Simulation summary

We ran HISS on O at an interstitial site near the interface between the WSe<sub>2</sub> monolayer and its amorphous HfO<sub>2</sub> overlayer (0.1 Å into the monolayer WSe2 from interface 1, bonded to 1 Hf + 1 Se at charge 0, bonded to 3 Hf at charge -2) (remark: one site in one model; a metastable level in HSE06; includes a wider rearrangement of the stack; not converged with the cell's size; the same calculation in HSE06 missed its lab check) and found that its (0/-1) charge transition level above the VBM of monolayer WSe<sub>2</sub> is 0.84 eV.
When a missing W atom near the interface between an amorphous Al<sub>2</sub>O<sub>3</sub> overlayer and monolayer WSe<sub>2</sub> (3.2 Å into monolayer WSe<sub>2</sub> from interface 2, site bonded to 6 Se) is calculated with HISS (remark: one site in one model; a metastable level in HSE06; the carrier is trapped on other atoms nearby; the same calculation in HSE06 missed its lab check), the (-1/-2) charge transition level above the VBM of monolayer WSe<sub>2</sub> is 0.99 eV.
We ran HSE06+D3(BJ) on a vacancy on a W site near the hexagonal BN/monolayer WSe<sub>2</sub> interface (3.2 Å into monolayer WSe<sub>2</sub> from interface 2, site bonded to 6 Se) (remark: one site in one model; includes a wider rearrangement of the stack; the carrier is trapped on other atoms nearby; not converged with the cell's size; this method missed its lab check) and found that its (0/-1) charge transition level above the VBM of monolayer WSe<sub>2</sub> is 0.59 eV, its ε(0/-1) below the CBM of monolayer WSe<sub>2</sub> is 1.16 eV, its transition level above valence band of h-BN (0/-1) is 2.12 eV, its transition level below conduction band of h-BN (0/-1) is 3.41 eV, its (-1/-2) charge transition level above the VBM of monolayer WSe<sub>2</sub> is 1.22 eV and its ε(-1/-2) below the CBM of monolayer WSe<sub>2</sub> is 0.53 eV.